At the r²SCAN+U level, Li2Cr5P4O16 in P-1 shows an energy of formation of -2.3 eV per atom.
According to r²SCAN, the zirconium nickel silicide Zr2Ni3Si in R-3m has an absorption of a small sphere in water (400 to 700 nm) of 14 μm²/μm³ and an absorption of a small sphere in water (700 to 1350 nm) of 3.9 μm²/μm³.
At the r²SCAN+rVV10 level, the lanthanum palladium bromide LaPdBr in P-3m1 shows a nearest neighbours (Pd–Pd) of 2.66 Å, a nearest neighbours (La–Pd) of 2.96 Å and a nearest neighbours (La–Br) of 3.12 Å.
At the r²SCAN level, the Hf-Cu-Al compound Hf2CuAl3 in P6_3/mmc shows a resistivity times mean free path along worst axis of 22.2 ×10⁻¹⁶ Ω m² and a spin polarisation of current of -29 %.
At the r²SCAN level, Ca2Au4ZnGa3 in P-4m2 shows a wavelength (dip in reflectance) of 700 nm and a reflectance (dip in reflectance) of 63 %.
According to r²SCAN, RbYSe2O6 in Pnma has a r2SCAN gap without the coupling of 4.77 eV.
According to r²SCAN, the barium lanthanum iron sulfide BaLa2FeS5 in I4/mcm has an electrons per atom (filled shells, Ba 5p) of 6.0, a band centre from the valence band top (filled shells, Ba 5p) of -13.62 eV, an electrons per atom (filled shells, La 5d) of 1.8, an electrons per atom (filled shells, La 4f) of 0.2, a band centre from the valence band top (filled shells, La 4f) of -2.60 eV and an electrons per atom (filled shells, Fe 3d) of 6.3.
According to r²SCAN, the chromium zirconium oxide Cr2ZrO8 in Pmn2_1 has a field gradient Vzz (Zr) of 1.10 ×10²¹ V/m², a field gradient's asymmetry (Zr) of 0.42, a quadrupole coupling size (Zr) of 4.69 MHz and a highest NQR line (Zr) of 1.36 MHz.